Simulation summary

Formula & Symmetry & Theory & Result \\
\hline
SrPd8P2 & C2/m & r2SCAN & elastic constant (C46) -8.5 GPa \\
NdRhGe2 & Cmcm & r2SCAN & volume 20.0 Å³/atom \\